[PBE] TaNi2 (I4/mmm), +2.25% biaxial strain in the (100) plane, other dimensions held: mean nearest-neighbor separation = 2.632 Å, d_min(Ta–first shell) = 2.632 Å, first-shell Ta bond distance (max.) = 2.705 Å
[PBE] MnFeCo6 (P4/mmm, No. 123): density of states N(E) averaged over approximately EF ± 0.2 eV = 1.458 states/eV per atom, degree of spin polarisation around EF = -13.92 %, max. atomic spin moment ms = 2.550 Bohr magnetons